Calculated properties

Task: estimate the PBE+D3(BJ) result for AlIn3P2As2 in #42 (remark: doubtful: it includes the strain energy of another functional's geometry).
Answer: energy relative to the composition-weighted average of In2PAs and Al2PAs in their P-4m2 forms 2.723 meV/atom

Q: What does HSEsol give for AlInPAs in #24 (remark: doubtful: it includes the strain energy of another functional's geometry)?
A: The energy relative to the composition-weighted average of In2PAs and Al2PAs in their P-4m2 forms is -2.112 meV/atom.